{"compound": "chd adsorbed on Ir(111) precovered with 2.5 Me-amd per nm²", "system": "1.61 nm² cell, Me-amd: N,N'-dimethylacetamidinate, chd: 1,3-cyclohexadiene", "method": "rev-vdW-DF2", "minimum bond length from adsorbed-species carbon to surface iridium [Å]": 2.14, "longest carbon-carbon bond length in the adsorbate [Å]": 1.53}